Computed values

Within r²SCAN+rVV10, a slab model of the tetragonal HfO2 (100) surface (P42/nmc, free-standing, 8 cation layers) (hkl in the 3.6 × 3.6 × 5.2 Å cell setting, NH-for-O substitution at 1 per 37 Å² on each face) (remark: not checked against measurements; it may have no barrier to the lower form; only metastable) is found to have a spacing between cation layers 1 and 2 (counted from the surface, mean of both faces) of 1.504 Å, a spacing between cation layers 2 and 3 (counted from the surface, mean of both faces) of 1.874 Å, a spacing between cation layers 3 and 4 (counted from the surface, mean of both faces) of 1.799 Å and a spacing between cation layers 4 and 5 (counted from the surface, mean of both faces) of 1.754 Å. a slab model of the orthorhombic Pca21 Hf0.5Zr0.5O2 (001) surface (free-standing, 6 cation layers) (after uptake of 2 H2O on each of the two surfaces of a 26 Å² cell, polar axis [001], Hf and Zr occupying alternate planes, face polarity assigned from the original cut) was studied in r²SCAN+rVV10 (remark: not checked against measurements; the film left that phase as it relaxed, and what it became depends on the search), where its spacing between cation layers 1 and 2 (counted from the polarization's positive face) equals 2.769 Å, its spacing between cation layers 2 and 3 (counted from the polarization's positive face) equals 2.348 Å, its spacing between cation layers 3 and 4 (counted from the polarization's positive face) equals 2.811 Å, its spacing between cation layers 4 and 5 (counted from the polarization's positive face) equals 2.342 Å and its spacing between cation layers 5 and 6 (counted from the polarization's positive face) equals 2.781 Å. Within r²SCAN+rVV10, brookite TiO2(210) (Pbca, free-standing slab, 4 cation layers) (top and bottom surfaces each with 4 H2O added per 73 Å², Miller indices of the 9.2 × 5.4 × 5.1 Å cell) (remark: not checked against measurements; sensitive to the arrangement of H) is found to have a spacing between cation layers 1 and 2 (counted from the face with the higher vacuum level) of 3.511 Å, a spacing between cation layers 2 and 3 (counted from the face with the higher vacuum level) of 3.498 Å and a spacing between cation layers 3 and 4 (counted from the face with the higher vacuum level) of 3.510 Å. an unsupported (0001) film of hexagonal (P-3m1) La2O3, 4 cation layers thick (1 substitutions of 2 N for 3 O on each face per 53 Å² cell, 2×2 supercell, hkl referred to 3.9 × 3.9 × 6.1 Å) was studied in r²SCAN+rVV10 (remark: not checked against measurements), where its spacing between cation layers 1 and 2 (counted from the surface, mean of both faces) equals 2.984 Å and its spacing between cation layers 2 and 3 (counted from the surface, mean of both faces) equals 3.121 Å.